Simulation summary

Crystal & System & Functional & Remark & C_Q(¹¹⁵In) [MHz] \\
\hline
InGaZnO$_4$ in the amorphous phase & In atom (bonded to 5 O; 3.80 Å from the defect) at an O vacancy (charge +2; the missing O was bonded to 1 In, 1 Ga and 2 Zn; nearest metals Ga at 2.0 Å, Zn at 2.1 Å, Zn at 2.2 Å, In at 2.4 Å and Ga at 3.5 Å) & LAK on r2SCAN geometries & such values missed their lab check, which had only other elements; a learned potential made the glass & -150 \\